Simulation summary

Q: What does HSE06 give for a neutral Pt vacancy (next to 10 Pt and 2 Rh) in trigonal Rh2Pt7 in P-31m (Rh-rich limit, 27-atom supercell) (remark: doubtful: it includes the strain energy of another functional's geometry)?
A: The formation energy is 0.7 eV.